Calculated properties

Task: estimate the r2SCAN result for a defect pair of Ga-site Sc and Ga-site Sc (ScGa–ScGa) in gallium(III) nitride (charge 0).
Answer: Ga Bader charge (one atom, 4.0 Å from the defect center) 1.60 e, ⟨q_Bader⟩ over 2 Ga atoms at 4.2 Å from the defect centre 1.61 e, N Bader charge (one atom, 4.5 Å from the defect center) -1.63 e and ⟨q_Bader⟩ over 2 Ga atoms at 4.6 Å from the defect centre 1.61 e